Calculated properties

Formula & Symmetry & Case & Method & Remark & Result \\
\hline
spinel Al$_2$MgS$_4$ & - & - & r2SCAN meta-GGA & - & theoretical density 2.61 g/cm3; energy above the lowest-energy combination of other phases 18 meV atom⁻¹; cohesive energy 4.34 eV per atom \\
Zn2FeTi2AsP6O24 & R3 & - & r²SCAN+U & the magnetic order is undecided & maximum magnetic moment on an individual atom 3.97 Bohr magnetons; magnetic polarization J 0.13 T; energetic preference for ferromagnetism over the lowest-lying alternative ordering 0.0 meV per magnetic atom \\
In$_3$Fe & P4$_2$/mnm & - & HSE06 hybrid DFT & - & calculated bandgap 0.00 eV \\
GdK$_3$I$_6$ & C2 & - & r²SCAN+U, at the ground state's structure & - & Ce(III) 5d level depth below E$_C$ (est.) 0.73 eV \\
MgIn2GeN4 & I-42m & - & optB86b-vdW & - & theoretical density 5.77 g/cm3; energy above the lowest-energy combination of other phases 40 meV atom⁻¹ \\
Ba2InNbO6 & Fm-3m & - & r2SCAN meta-GGA & - & conduction-band density of states effective mass 6.27 m₀; valence-band DOS effective mass 7.11 m₀; minimum energy separation to the next conduction band for states near the CBM 0.15 eV; minimum directional electron effective mass 2.50 m₀; m*$_e$ along the heaviest axis 2.50 m₀; energy separation between the CBM and the opposite-spin conduction band edge 0.00 eV \\
RuNiLaSrO$_6$ & Pc & (111) facet & r2SCAN meta-GGA & - & surface formation energy 1.39 J/m² \\
chalcopyrite InLiSe$_2$ & - & (110) facet, atoms: as cut & HSE06, as a correction to r²SCAN+rVV10 & - & HSE06 ionization potential 5.82 eV; HSE06 electron affinity 3.11 eV \\
NiZnP$_2$O$_7$ & P2$_1$/c & point defect $\mathrm{V_{O}}$[0] & r²SCAN+U & - & ΔM$_{tot}$ per vacancy 0.00 Bohr magnetons \\
Al$_4$YCa & F$\bar{4}$3m & - & r2SCAN meta-GGA & - & volume 20.6 Å³/atom \\
MnFe2Ga3 & Cmmm & - & r2SCAN meta-GGA & - & theoretical density 7.86 g/cm3; energy above the lowest-energy combination of other phases 9 meV atom⁻¹; cohesive energy 3.67 eV per atom; electronic density of states at the Fermi level N(E$_F$) 0.43 per eV per atom \\
Zn$_7$Ni$_5$Ho & Imm2 & - & r2SCAN meta-GGA & - & compression modulus 134 GPa \\